Calculated properties

At the PBEsol level, LiCuSc2Te4 (I-42m) shows an elastic stiffness coefficient c13 of 32.73 GPa, an elastic stiffness coefficient c33 of 44.35 GPa, an elastic stiffness coefficient c44 of 6.66 GPa, a Poisson's ratio from the Hill-averaged bulk and shear moduli of 0.421, a speed of sound (longitudinal, polycrystalline) of 3.134 km s⁻¹ and a transverse sound velocity v_t of the polycrystalline aggregate of 1.156 km s⁻¹.
According to r2SCAN+SOC, BaSrPdAg (Amm2, orthorhombic) (+1% biaxial strain parallel to (001)) has a density of states within about 0.2 eV of the Fermi energy of 0.503 states/eV per atom, a mean Fermi velocity ⟨v_F⟩ of 4.986 10⁵ m/s, an elastic strain energy of 0.963 meV atom⁻¹ and an avg. in-plane stress (+ = tension) of 0.495 GPa.
According to OFR2, Ta2Ti2GeSi (P4mm, tetragonal) has a mean atomic volume of 15.7 Å³ per atom.
According to PBEsol, Ga4AlAsP4 (R3m, rhombohedral) has an incompressibility of 82 GPa.
According to r²SCAN, Mg3ZnSe4 (P-43m, cubic) has a mean atomic volume of 25.3 Å³ per atom.
At the PBEsol level, PdSnSe2 (R-3m, rhombohedral) shows a resistivity ρ at 300 K of 25.2 uOhm cm.
At the LAK level, Mg6CuZn (I4/mmm, tetragonal) shows a density of states within about 0.2 eV of the Fermi energy of 0.330 states/eV per atom.
At the PBEsol level, D022 ZrAl3 (I4/mmm) shows a mean atomic volume of 17.3 Å³ per atom.